Simulation summary

1. trigonal B2AsSb (P3m1), (11-20) face, slab thickness = 5.3 Å: LAK (remark: doubtful: it includes the strain energy of another functional's geometry) surface energy 1.1 J/m2
2. tetragonal Zn2AuNi2Ti (P4mm), (1 1 0) face, slab thickness = 4.2 Å: r2SCAN+rVV10 (remark: doubtful: it includes the strain energy of another functional's geometry) surface energy 1.7 J/m2
3. tetragonal sodium borohydride (P42/nmc), (0 0 1) face, slab thickness = 11.6 Å: LDA (remark: doubtful: it includes the strain energy of another functional's geometry) surface energy 0.3 J/m2
4. moganite (silica), (0 0 1) face, slab thickness = 10.3 Å: BKS (force field) (remark: doubtful) surface energy 3.1 J/m2; vs experiment: SiO2 (amorphous): mean surface energy 0.26 J/m² (siloxane (Si-O-Si) surface)
5. CuCrSe2 (R3m), (11-20) surface, 7.4 Å film: GGA-PBEsol surface energy 0.6 J/m2
6. 4H-Ag (P63/mmc), (0001) surface, 4.7 Å film: PBE+rVV10L surface energy 1.0 J/m2; vs experiment: Ag (Fm-3m): mean surface energy 1.14 J/m² (crystal-vapour)
7. CdHgS2 (R3m), (11-20) surface, 6.3 Å film: PET-OMat-S (machine-learned potential) surface energy 0.3 J/m2
8. PdNi3 (Pmmm), (110) surface, 4.1 Å film: MACE-MPA-0 (machine-learned potential) surface energy 1.6 J/m2
9. brizziite (sodium antimonate), (10-11) face, slab thickness = 9.0 Å: PET-MAD-S 1.6 (machine-learned potential) surface energy 1.2 J/m2
10. tetragonal MoWN (I41md), (1 1 0) face, slab thickness = 7.5 Å: WC (remark: doubtful: it includes the strain energy of another functional's geometry) surface energy 3.0 J/m2
11. NiZnSn2 (P-3m1), (10-10) surface, 14.4 Å film: r²SCAN (remark: doubtful: it includes the strain energy of another functional's geometry) surface energy 0.9 J/m2
12. YScN2 (C2/m), (010) surface, 6.7 Å film: GGA-PBE surface energy 2.0 J/m2
13. beta-gallium oxide, (1 0 0) face, slab thickness = 11.9 Å: PET-MAD-S 1.6 (machine-learned potential) surface energy 0.7 J/m2
14. Mn2Ta Laves phase, (10-10) face, slab thickness = 8.2 Å: GGA-PBEsol (remark: doubtful) surface energy 3.5 J/m2
15. hexagonal CuCo (P-6m2), (11-20) face, slab thickness = 7.5 Å: MEAM (force field) surface energy 1.7 J/m2
16. orthorhombic hafnium titanate (P21212), (0 1 0) face, slab thickness = 5.1 Å: vdW-DF-cx (remark: doubtful: it includes the strain energy of another functional's geometry) surface energy 1.4 J/m2